Computed values

We ran r2SCAN on a learned potential's paths on migration of the O vacancy in Ti3RuO8 (#71) (path: the easiest) and found that its E_m is 1.06 eV.
When interstitial Sr diffusion in Sr5NbN5 (#57) (ion charge: 2, path: the easiest) is calculated with HSE06 on a learned potential's paths, the E_m is 0.16 eV.
When migration of the Fe vacancy in CuAl2-type FeGe2 (path: the easiest) is calculated with r2SCAN on a learned potential's paths, the E_m is 1.67 eV.
When Cu migration by the vacancy mechanism in Cu2SiS3 (Cmc21) (charge: 1, path: the easiest) is calculated with HSE06 on a learned potential's paths, the E_m is 0.64 eV.
When interstitial Sr diffusion in SrBi2O6 (#162) (ion charge: 2, path: the easiest) is calculated with HSE06 on a learned potential's paths, the E_m is 0.97 eV.
We ran RPA+ on r2SCAN's orbitals on As migration by the interstitial mechanism in GaP (zinc-blende, charge -1) and found that its three-dimensional diffusion barrier is 1.05 eV.
We ran r2SCAN meta-GGA on interstitial Hf diffusion in ZrO2 (#14) (monoclinic, q = +4) and found that its migration energy along [1 0 0] is 2.19 eV, its upper bound on the migration barrier in the (0 1 0) plane is 2.28 eV and its three-dimensional diffusion barrier (upper limit) is 2.31 eV.
We ran r2SCAN meta-GGA on Pd migration by the interstitial mechanism in La2O3 (P-3m1) (hexagonal, charge 0) and found that its migration energy in the (0 0 1) plane is 0.16 eV and its three-dimensional diffusion barrier (upper limit) is 0.93 eV.